Computed values

## palladium selenite (P21/m), two-dimensional (2D) nanosheet, thickness of 2 layers
DFT (LDA) results
remark: doubtful: it includes the strain energy of another functional's geometry
energy of cleavage: 0.38 J m-2

## Al2CO (P-6m2), (11-20) surface, 6.9 Å film
DFT (LDA) results
γ_surf: 1.43 J m-2

## LaPd2In (10-10) surface (P63/mmc), 4.0 Å thick film
DFT (r2SCAN) results
work function Φ: 3.15 eV

## LaScBr4Cl2 (Pm)
DFT-PBEsol results
remark: doubtful
average electron effective mass: 1.94 mₑ

## Sc6AlInN8 (Pmm2)
DFT-PBEsol results
calculated bandgap: 0.31 eV

## wurtzite MgSe (P63mc), (11-20) surface, 6.3 Å film
HSE06@PBE results
conduction band minimum below the vacuum level: 2.99 eV

## Zn2PI (11-20) surface (P3m1), 6.1 Å thick film
revPBE+D3 results
calculated bandgap: 2.21 eV

## TaNbMo2Se8 (Pmm2)
GFN1-xTB (tight binding) results
remark: doubtful: it relaxed to a cell whose proportions differ from the given one's by over 8%
cell volume per atom: 19.0 Å^3/atom